Computed values

- Hg1 Pb1 Te2 in R-3m: DFT (LDA) lowest optical phonon frequency at Γ (imaginary shown as negative) 67.40 cm⁻¹
- sulvanite Cu3NbSe4 in P-43m: DFT (r2SCAN) lowest optical phonon frequency at Γ (imaginary shown as negative) 76.53 cm⁻¹, average ε_∞ 6.950
- chalcopyrite CuGaTe2 in I-42d, +1.6% biaxial strain in the (001) plane, other dimensions held: PET-OMAD-S (machine-learned potential) lowest optical phonon frequency at Γ (imaginary shown as negative) 52.97 cm⁻¹
- HfSeTe, sheet, +3.6% biaxial strain in its plane: DFT (PBE) (remark: doubtful: the k-mesh, or the interpolation on it, may be too coarse) lowest optical phonon frequency at Γ (imaginary shown as negative) -58.62 cm⁻¹
- Al2PAs in Pmn21: GFN1-xTB (tight binding) lowest optical phonon frequency at Γ (imaginary shown as negative) 63.74 cm⁻¹
- β-SbO2, -1.5% uniaxial strain along [100]: PET-OMAD-S+D3(BJ) (machine-learned potential) lowest optical phonon frequency at Γ (imaginary shown as negative) 84.55 cm⁻¹
- MgCdNF in P3m1, at 3 GPa: MACE-MPA-0 (machine-learned potential) lowest optical phonon frequency at Γ (imaginary shown as negative) 67.40 cm⁻¹
- Hg1 S1 Te1 Zn1 in Pmm2, -0.8% biaxial strain in the (001) plane: PET-OMat-S+D3(BJ) (machine-learned potential) lowest optical phonon frequency at Γ (imaginary shown as negative) 25.51 cm⁻¹
- Sn3N4 in I-43d: MACE-MPA-0 (machine-learned potential) lowest optical phonon frequency at Γ (imaginary shown as negative) 77.80 cm⁻¹
- C1 Ge3 in P21/m: GFN1-xTB (tight binding) lowest optical phonon frequency at Γ (imaginary shown as negative) -711.6 cm⁻¹
- K1 Na1 Se1 in F-43m: DFT (r2SCAN) lowest optical phonon frequency at Γ (imaginary shown as negative) 124.0 cm⁻¹
- InAl2P3 in I-4m2: DFT (LDA) lowest optical phonon frequency at Γ (imaginary shown as negative) 86.17 cm⁻¹, average ε_∞ 9.104
- Cd2AsCl in R-3m: PET-OMAD-S (machine-learned potential) lowest optical phonon frequency at Γ (imaginary shown as negative) -38.38 cm⁻¹
- GeSe, sheet: PET-OMAD-S (machine-learned potential) lowest optical phonon frequency at Γ (imaginary shown as negative) 72.79 cm⁻¹
- MoSSe, sheet: CHGNet 0.3.0 (machine-learned potential) lowest optical phonon frequency at Γ (imaginary shown as negative) 113.6 cm⁻¹
- Cd1 Cs1 F3 in Pm-3m, on the lattice of CsMgF3: DFT (PBEsol) lowest optical phonon frequency at Γ (imaginary shown as negative) 31.89 cm⁻¹, average ε_∞ 2.898, directionally averaged long-wavelength refractive index 1.702, n_e − n_o 0.000